* NbO(AsO₄) (Pnma, No. 62): r2SCAN meta-GGA calculated smallest direct gap 2.96 eV
* La2SbN (Pnma): HSE06 hybrid DFT calculated smallest direct gap 0.57 eV, calculated band gap in the presence of spin-orbit coupling 0.50 eV, calculated smallest direct gap including spin–orbit coupling (SOC) 0.50 eV
* Na₂PuBr₅ (Cmcm, No. 63): r2SCAN+U calculated smallest direct gap 1.84 eV, calculated band gap in the presence of spin-orbit coupling 1.77 eV
* BaPH (R3m, No. 160): HSE06 hybrid DFT calculated smallest direct gap 1.97 eV, calculated band gap in the presence of spin-orbit coupling 1.47 eV
* LaAlSe3 (C2/m): HSE06 hybrid DFT calculated smallest direct gap 2.14 eV, calculated band gap in the presence of spin-orbit coupling 1.91 eV
* Cs₂MoBr₂F₄ (I4/mmm, No. 139): HSE06 hybrid DFT calculated smallest direct gap 2.50 eV
* GeV₂O₆ (P-1, No. 2): HSE06 hybrid DFT calculated smallest direct gap 2.38 eV
* LiUF5 (I41/a): HSE06 hybrid DFT calculated smallest direct gap 3.34 eV
* C₁₈H₁₆ (C2/c, No. 15): HSE06 hybrid DFT calculated smallest direct gap 3.29 eV, calculated band gap in the presence of spin-orbit coupling 2.96 eV
* AgPd₂F₆ (C2/m, No. 12): HSE06 hybrid DFT calculated smallest direct gap 1.66 eV
* LiFeV(PO₄)₂(OH)₂ (P1, No. 1): HSE06 hybrid DFT calculated smallest direct gap 3.16 eV
* Cs₂CrSe₂S (C2/c, No. 15): HSE06 hybrid DFT calculated smallest direct gap 0.82 eV
* CsMg(NH)(NH₂) (Pnma, No. 62): HSE06 hybrid DFT calculated smallest direct gap 3.06 eV, calculated band gap in the presence of spin-orbit coupling 3.06 eV
* C₁₂H₉FOS₂ (P2₁, No. 4): r2SCAN+rVV10 calculated smallest direct gap 2.45 eV
* NiCr(PO₄)₂ (P2₁/m, No. 11): r2SCAN+U calculated smallest direct gap 0.38 eV
* Rb3AgS2 (Ibam): HSE06 hybrid DFT calculated smallest direct gap 2.89 eV, calculated band gap in the presence of spin-orbit coupling 2.89 eV